W solute at the Σ5(210)[001] STGB in fcc Rh, Rh substitutional site, 1.1 Å off the boundary plane, 1 solute/0.81 nm²
functional: r2SCAN meta-GGA
remark: this method missed its lab check
segregation energy from a substitutional site in bulk Rh (negative if bound): -0.03 eV